First-principles data

Calculations on C17H21BrO in P21 with r²SCAN+rVV10 yield an electric field gradient Vzz at O of -18.5 ×10²¹ V/m², an EFG asymmetry parameter η at the O site of 0.87, a magnitude of e²qQ/h at the O site of 11.5 MHz, a highest nuclear quadrupole resonance frequency of oxygen of 3.09 MHz, an electric field gradient Vzz at Br of 72.5 ×10²¹ V/m² and an EFG asymmetry parameter η at the Br site of 0.09.
With r2SCAN, we obtain for TlCeP2S6 in P21/c, monoclinic an electric field gradient Vzz at Tl of 4.90 ×10²¹ V/m² and an EFG asymmetry parameter η at the Tl site of 0.24.
Calculations on Cr3Rh in Pm-3n with r2SCAN yield an electric field gradient Vzz at Cr of 3.60 ×10²¹ V/m², an EFG asymmetry parameter η at the Cr site of 0.03, a magnitude of e²qQ/h at the Cr site of 13.1 MHz, a highest nuclear quadrupole resonance frequency of chromium of 6.53 MHz, an electric field gradient Vzz at Rh of 4.05 ×10²¹ V/m² and an EFG asymmetry parameter η at the Rh site of 0.00.
Calculations on Cu3Zn2Al in Cmmm, orthorhombic with r2SCAN yield an electric field gradient Vzz at Zn of 0.23 ×10²¹ V/m², an EFG asymmetry parameter η at the Zn site of 0.26, a magnitude of e²qQ/h at the Zn site of 0.680 MHz, a highest nuclear quadrupole resonance frequency of zinc of 0.201 MHz, an electric field gradient Vzz at Al of 0.21 ×10²¹ V/m² and an EFG asymmetry parameter η at the Al site of 0.53.
With r2SCAN, we obtain for HfZrCS in P63mc, hexagonal an electric field gradient Vzz at Hf of 3.57 ×10²¹ V/m², an EFG asymmetry parameter η at the Hf site of 0.00, a magnitude of e²qQ/h at the Hf site of 291 MHz, a highest nuclear quadrupole resonance frequency of hafnium of 62.4 MHz, an electric field gradient Vzz at Zr of 0.68 ×10²¹ V/m² and an EFG asymmetry parameter η at the Zr site of 0.00.
With r2SCAN, we obtain for ScPt2Sn in Pmmn, orthorhombic an electric field gradient Vzz at Sc of 0.37 ×10²¹ V/m², an EFG asymmetry parameter η at the Sc site of 0.69, a magnitude of e²qQ/h at the Sc site of 1.94 MHz, a highest nuclear quadrupole resonance frequency of scandium of 0.396 MHz, an electric field gradient Vzz at Sn of -8.25 ×10²¹ V/m² and an EFG asymmetry parameter η at the Sn site of 0.05.
With r²SCAN+rVV10, we obtain for BaAu2S2 in I41/amd, tetragonal an electric field gradient Vzz at Ba of 2.17 ×10²¹ V/m², an EFG asymmetry parameter η at the Ba site of 0.00, a magnitude of e²qQ/h at the Ba site of 12.4 MHz, a highest nuclear quadrupole resonance frequency of barium of 6.20 MHz, an electric field gradient Vzz at S of -9.23 ×10²¹ V/m² and an EFG asymmetry parameter η at the S site of 0.11.
Calculations on C8H2CrN2O5 in C2/c, monoclinic with r²SCAN+rVV10 yield an electric field gradient Vzz at Cr of -0.56 ×10²¹ V/m², an EFG asymmetry parameter η at the Cr site of 0.89, a magnitude of e²qQ/h at the Cr site of 2.05 MHz and a highest nuclear quadrupole resonance frequency of chromium of 1.15 MHz.
With r2SCAN, we obtain for UFe2Si2 in I4/mmm an electric field gradient Vzz at Fe of -1.84 ×10²¹ V/m², an EFG asymmetry parameter η at the Fe site of 0.00, an electric field gradient Vzz at Si of 1.78 ×10²¹ V/m² and an EFG asymmetry parameter η at the Si site of 0.00.
Calculations on Ti5TaCo6 in Immm, orthorhombic with r2SCAN yield an electric field gradient Vzz at Ta of -1.09 ×10²¹ V/m², an EFG asymmetry parameter η at the Ta site of 0.56, a magnitude of e²qQ/h at the Ta site of 83.2 MHz and a highest nuclear quadrupole resonance frequency of tantalum of 17.2 MHz.
Calculations on Sr2CaZnN in P4/mmm, tetragonal with r²SCAN+rVV10 yield an electric field gradient Vzz at Sr of -18.5 ×10²¹ V/m², an EFG asymmetry parameter η at the Sr site of 0.03, a magnitude of e²qQ/h at the Sr site of 136 MHz, a highest nuclear quadrupole resonance frequency of strontium of 22.7 MHz, an electric field gradient Vzz at Ca of -11.4 ×10²¹ V/m² and an EFG asymmetry parameter η at the Ca site of 0.00.
Calculations on C12H8N2O9P2VZn2 in P-1, triclinic with r²SCAN+rVV10 yield an electric field gradient Vzz at V of 6.90 ×10²¹ V/m², an EFG asymmetry parameter η at the V site of 0.10, a magnitude of e²qQ/h at the V site of 8.67 MHz and a highest nuclear quadrupole resonance frequency of vanadium of 1.86 MHz.